When wurtzite GaN with 16.7% La on the cation sublattice ((0001) layer, -1% biaxial strain, one quasi-random Ga$_{40}$La$_8$N$_{48}$ structure, lowest polarization-inversion path found with no constraint on the path, 48 formula units) is calculated with DFT (PBEsol) (remark: not checked against measurements), the switching barrier is 73.5 meV per formula unit. When Hf(NO3)4 adsorbed on a full inhibitor layer of acetic acid (bound by AcOH + NH2* → C2H3O2* + NH3; 4.3 per nm²), less one molecule per cell, on a-Si$_3$N$_4$ with 4.3 NH$_2$/nm² and 4.3 NH/nm² (1.16 nm² periodic slab model) is calculated with r2SCAN+rVV10 (remark: one patch of a glass that a learned potential made; the slab has a lower form), the shortest distance from the molecule's O to the surface's Si is 2.08 Å, the shortest distance from the molecule's Hf to an inhibitor's O is 2.21 Å, the shortest distance from the molecule's Hf to the surface's N is 2.28 Å, the height of the precursor's Hf above the undisturbed layer's top heavy atom is -0.6 Å and the net Bader charge of the adsorbed molecule is -0.27 e. We ran B3LYP-D4/C-PCM with 12 explicit outer waters on aqueous [RuF4(H2O)2]²⁻ (octahedral, singlet) and found that its mean bond length from Ru to F is 2.143 Å, its mean bond length from Ru to water is 2.162 Å, its number of hydrogen bonds donated to the outer waters is 4 and its number of hydrogen bonds accepted from the outer waters is 12. We ran scalar-relativistic MP2 on a two-atom system of uncharged S and Ar in free space (head-on impact, CM-frame energies, lowest electronic state obtained) (remark: not checked against measurements) and found that its distance of closest approach (at 1000 eV) is 0.4397 Å. We ran DFT (PBEsol) on H interstitial at the coincidence-site-lattice interface between IrAl(110) and Ta-terminated TaN(0001) with the WC structure (solute coverage 1 atom per 1.14 nm², 9:16 coincidence cell, 5.9° rotation, TaN strained -0.4% and -4.2%) (remark: not checked against measurements; an idealized interface, with no sites tried inside the TaN) and found that its segregation energy from an interstitial site in bulk IrAl (negative if bound) (most stable site) is -1.51 eV. When the gas-phase dissociative electron attachment e⁻ + RhCp(CO)(NCMe) → RhCp(NCMe)⁻ + CO (NCMe: acetonitrile) is calculated with PBE0-D3(BJ)//ωB97X-D3(BJ) (remark: not checked against measurements), the thermochemical threshold energy at 0 K is 1.80 eV. When a single Cu adatom on Mo(110) with W in a quarter of its top layer is calculated with DFT (PBEsol) (remark: not checked against measurements; the added element's arrangement is assumed), the hopping diffusion barrier in the easiest direction is 0.336 eV. When the gas-phase ion-pair formation e⁻ + AlMe2(OH2) → AlMe2⁻ + H2O⁺ + e⁻ is calculated with PBE0-D3(BJ)//ωB97X-D3(BJ) (remark: not checked against measurements), the thermochemical threshold energy at 0 K is 12.14 eV. We ran HSE06-D3(BJ)//r2SCAN+rVV10 on the reaction ZrCl2* + F* + SiCl4(g) → ZrCl3* + SiFCl3(g) at a top Zr atom (originally bonded to 6 F) on β-ZrF$_4$ (100) surface (in-plane supercell area: 1.54 nm2) (remark: not checked against measurements; a state may be metastable) and found that its reaction energy of the ligand's uptake is 0.05 eV. When Al(CH3)3 on a clean InAs(110) slab (coverage 0.64 × 10¹⁴ cm⁻², molecular state) is calculated with r2SCAN+rVV10 (remark: this method missed its lab check), the adsorption energy (against half a free Al2Me6 molecule) is -0.69 eV. When dissociative electron attachment to gas-phase GeH$_2$(NH$_2$)$_2$ yielding H⁻ and GeH(NH$_2$)$_2$ is calculated with B2GP-PLYP-D3(BJ)//ωB97X-D3(BJ) (remark: not checked against measurements), the thermochemical threshold energy at 0 K is 2.88 eV. When a surface Hf atom (bonded to 6 O, and to O of the adsorbate; 1.2 Å below the adsorbate-free surface's top heavy atom) beside intact adsorbed acetic acid on bare, unpassivated (001) surface of the monoclinic polymorph of HfO$_2$ (adsorption density 0.95 nm⁻²) is calculated with HSE06 ΔSCF on r2SCAN+rVV10 geometries (remark: its lab check passed, but had no case like this; the surface is metastable, as it has a lower form; its calibration, in a metal, may not carry over; at best metastable, as a reacted form is lower; a bond of the surface opens; less sure for a transition metal in a compound), the core-level Hf 4f7/2 binding energy (from the vacuum level of the adsorbate-free surface, calibrated to one measured line) is 22.21 eV. When an Ag$_{\mathrm{Zn}}$ center in wurtzite zinc monoxide (M$_{tot}$ = 2 μ_B at q = +1, M$_{tot}$ = 1 μ_B at q = 0) is calculated with HSE06 hybrid DFT (remark: such energies were too low in their lab check), the vertical emission energy if radiative (electron capture at charge +1) is 1.67 eV and the vertical photoionization energy (hole release from charge +1) is 0.88 eV. We ran PBEsol on rescaled r2SCAN geometries on N bound to the Si vacancy in iridium monosilicide (IrSi) (Pnma) (remark: not checked against measurements) and found that its log10 of the vacancies per host atom needed to trap half of the N (100 °C) is -16.2, its log10 of the vacancies per host atom needed to trap half of the N (400 °C) is -9.3 and its log10 of the vacancies per host atom needed to trap half of the N (800 °C) is -6.1. When the Va$_{\mathrm{O}}$–Cl$_{\mathrm{O}}$ pair in sapphire (aluminum(III) oxide) (lowest-energy structure taken separately for each charge) is calculated with HSE06 hybrid DFT (remark: the supercell may bias an open shell's anisotropy; not checked against measurements), the change in formation energy at a hydrostatic volume change of -1.5% (charge 0) is 333 meV, the change in formation energy at a hydrostatic volume change of +1.5% (charge 0) is -336 meV, the change in formation energy at -2% biaxial strain in the (001) plane (charge 0) is 628 meV, the change in formation energy at +2% biaxial strain in the (001) plane (charge 0) is -736 meV, the change in formation energy at -1% strain under uniaxial stress along [100] in the most favourable orientation (charge 0) is 78 meV and the change in formation energy at +1% strain under uniaxial stress along [100] in the most favourable orientation (charge 0) is -152 meV. When Cu interstitial in a-AlN (+1 charge state, Fermi level at the middle of the gap, averaged over supercells using the most stable site in each) is calculated with r2SCAN+rVV10 on r2SCAN geometries (remark: not checked against measurements; a learned potential made the glass), the solution energy (against bulk Cu) is 1.01 eV and the solution energy (against a free Cu atom) is -3.13 eV. We ran rev-vdW-DF2//r2SCAN+rVV10 on the etch step (*O)3Si(OH) + HF(g) + NH3(g) → (*O)2SiF(OH) + *OH + NH3(g) (HF breaking the Si-O back bond, with NH3 as the proton's relay) on amorphous SiO$_2$ with an OH coverage of 4.1 nm⁻² (one Si at the site coordinated before the step to O at 1.60, 1.63, 1.64 and 1.64 Å, 1.45 nm² simulation cell) (remark: r2SCAN+rVV10 missed its lab check on barriers; a higher saddle may lie on the way; one patch of a glass that a learned potential made; one site of one small amorphous model; the saddle covers only a later part of the step; the surface is metastable, as it has a lower form) and found that its activation barrier (from the adsorbed state) is 0.89 eV and its transition-state energy (relative to the separated reactants) is -0.92 eV. We ran HSE06 on r2SCAN geometries on a Ga atom (bonded to 3 O and 1 H; to 4 O without the defect; 1.72 Å from the defect) at an O vacancy holding one H (charge +1; as H on metal; the missing O was bonded to 1 In and 2 Ga; nearest metals Ga at 1.8 Å, Ga at 1.8 Å, In at 2.2 Å, Zn at 3.4 Å and In at 3.4 Å) in low-density amorphous structure of InGaZnO$_4$ at 5.53 grams per cubic centimetre (remark: such values missed their lab check; a learned potential made the glass) and found that its quadrupole coupling C_Q of ⁷¹Ga is 26.4 MHz. When the Σ7 (21-30)[0001] symmetric tilt grain boundary in hcp Zr is calculated with DFT (PBEsol) (remark: the same calculation in r2SCAN missed its lab check; a lower structure may exist; may depend on the cell's size), the grain boundary energy is 0.462 J/m². When Ir(cod) adsorbed on Ir(111) (cod: 1,5-cyclooctadiene) is calculated with RPBE//rev-vdW-DF2 (remark: the same calculation in rev-vdW-DF2 missed its lab check), the formation energy (against Ir(s), CH4(g) and H2(g)) is 8.86 eV. When the gas-phase dissociation Ir(MeCp)(chd) → Ir(MeCp) + chd (chd: 1,3-cyclohexadiene) is calculated with ωB97M-V//ωB97X-D3(BJ) (remark: not checked against measurements), the bond dissociation energy at 0 K is 4.83 eV. When the gas-phase silylation MoO2F2 + SiH4 → MoO2(SiH3)F + HF is calculated with r2SCAN-D4//ωB97X-D3(BJ) (remark: not checked against measurements), the activation enthalpy at 298 K (from separated reactants, singlet path) is 152.6 kJ/mol. When Ge on Ti's site in rhombohedral BaTiO3 (R3m) is calculated with DD-RSH-CAM (remark: this charge state isn't settled), the distance from the Ge atom to its nearest neighbour, O (charge +2) is 1.75 Å, the displacement of the Ge atom from the lattice site (charge +2) is 0.32 Å, the distance from the Ge atom to its nearest neighbour, O (charge +1) is 1.77 Å, the displacement of the Ge atom from the lattice site (charge +1) is 0.23 Å, the distance from the Ge atom to its nearest neighbour, O (charge 0) is 1.86 Å and the displacement of the Ge atom from the lattice site (charge 0) is 0.08 Å. When the gas-phase reaction InMe2Cl → InMeCl + Me is calculated with PBE0-D3(BJ) (remark: not checked against measurements), the bond dissociation enthalpy at 298 K is 252.3 kJ/mol and the reaction entropy at 298 K and 1 bar is 155 J/(mol K). We ran ωB97X-D3(BJ) on gaseous Pt(CH3O)(CH3)(cod) (cod: 1,5-cyclooctadiene) and found that its dipole moment is 4.00 D. When the gas-phase dissociative electron attachment e⁻ + Mo(PH3) → Mo⁻ + PH3 is calculated with ωB97M-V//ωB97X-D3(BJ) (remark: not checked against measurements; a species has a lower, rearranged form), the thermochemical threshold energy at 0 K is -0.50 eV. When Heusler Pd2ScAl (Fm-3m) is calculated with TASK (remark: not checked against measurements; the lattice has imaginary phonons at 295 K in one or more functionals), the product ρλ of resistivity and mean free path (constant mean free path) is 9.61 ×10⁻¹⁶ Ω m². We ran RPBE on r2SCAN geometries on Ru interstitial in a-Ta$_4$N$_5$ (relaxed from the largest voids, site-averaged) (remark: the same calculation in r2SCAN missed its lab check; a learned potential made the glass; the glass settled further at some sites; single hops understate the barrier to diffusion) and found that its barrier of the easiest single hop is 1.05 eV and its solution energy at the easiest hop's saddle (against bulk Ru) is 2.16 eV. When an Ag$_{\mathrm{Al}}$ center in wurtzite aluminium nitride (-2 charge state, excluding phonon scattering by free carriers, isotropic average) is calculated with HSE06 (partly with r2SCAN force constants) + T-matrix and Boltzmann transport (remark: the same calculation in r2SCAN missed its lab check on dopants that give free carriers; the defect's scattering is probably a little low; from a small supercell, whose images affect the defect strongly), the lattice thermal conductivity at 300 K (1e17 defects/cm³) is 338 W/(m K), the lattice thermal conductivity at 300 K (1e18 defects/cm³) is 322 W/(m K), the lattice thermal conductivity at 300 K (1e19 defects/cm³) is 260 W/(m K), the lattice thermal conductivity at 300 K (1e20 defects/cm³) is 118 W/(m K) and the lattice thermal conductivity at 300 K (1e21 defects/cm³) is 32.2 W/(m K). We ran transition-state theory on rev-vdW-DF2//r2SCAN+rVV10 on the reaction HfCp(NMe2)3 → Hf(C5H5)(NMe2)2* + NMe2* (HfCp(NMe2)3 = (cyclopentadienyl)tris(dimethylamido)hafnium) on (2×1) oxygen-covered W(110) surface (½ ML in threefold sites) (1.13 nm² periodic slab, gas held at 10 Pa) (remark: this method missed its lab check on sticking probabilities; crowded by its periodic images; no saddle was found; the product can fall back, so it assumes a further step that takes 1 s) and found that its log10 of the net rate per site in s⁻¹, ignoring competing reactions (150 °C) is 1.6, its log10 of the net rate per site in s⁻¹, ignoring competing reactions (250 °C) is -2.6, its log10 of the net rate per site in s⁻¹, ignoring competing reactions (350 °C) is -5.4 and its log10 of the net rate per site in s⁻¹, ignoring competing reactions (450 °C) is -7.5. We ran optB88-vdW//rev-vdW-DF2 on the reaction C2H5* → CH3CH* + H* on Sc/Si-terminated ScSi(010) (axes c < a < b) (remark: not checked against measurements) and found that its reaction energy (each species adsorbed separately) is 0.88 eV. We ran ωB97M-V//ωB97X-D3(BJ) on the gas-phase dissociative electron attachment e⁻ + AlHEt → AlEt + H⁻ (remark: not checked against measurements) and found that its thermochemical threshold energy at 0 K is 1.12 eV.